First-principles data

Formula; Case; Method; Remark; Zr 3d5/2 core-level shift with respect to the substrate line [eV]
bare monoclinic ZrO2(-111); "surface Zr atom (bonded to 6 O, and to O of the adsorbate; 1.3 Å below the adsorbate-free surface's top heavy atom; one of 2 alike) beside reacted HCOOH (split into CHO2 (on Zr) and H (on O)), coverage 0.75 per nm²"; HSE06 ΔSCF on r2SCAN+rVV10 geometries; "its lab check passed, but had no case like this; other products may be lower; less sure for a transition metal in a compound"; 0.09